formula	theory	remark	result
a-Fe₆₂Si₁₅P₂₃ (at.%)	r2SCAN meta-GGA	a learned potential made the glass	density 6.498 g/cm³; mean coordination 11.095; mean bond length 2.521 Å; formation energy -0.136 eV/atom
melt-quenched amorphous Ga₂₀Si₃₄Te₃₀Se₁₆ (at.%)	r2SCAN+rVV10	a learned potential made the glass; this method failed its lab check; its conductivities tend to be low	Allen-Feldman thermal conductivity at 300 K 0.167 W/(m K); thermal diffusivity at 300 K 0.126 mm²/s
amorphous Al71Nb29 oxide	r2SCAN+rVV10	a learned potential made the glass; this method failed its lab check; its conductivities tend to be low	Allen-Feldman thermal conductivity at 300 K 1.11 W/(m K); thermal diffusivity at 300 K 0.463 mm²/s
amorphous Co86Hf14	r2SCAN meta-GGA	a learned potential made the glass	harmonic heat capacity (100 K) 0.196 J/(g K); harmonic heat capacity (150 K) 0.255 J/(g K); harmonic heat capacity (200 K) 0.283 J/(g K); harmonic heat capacity (250 K) 0.298 J/(g K); harmonic heat capacity (300 K) 0.307 J/(g K); harmonic heat capacity (400 K) 0.317 J/(g K)